DFT results

formula	theory	interface energy [J/m²]
Zr2Si/Si (111) metal-semiconductor junction, with segregated As	r²SCAN	0.66